PET-OMat-S (machine-learned potential) gives Bi substituting for Hf in HfTi3C3N (R3m) (1 in 4) a substitution energy E_sub of 8.10 eV.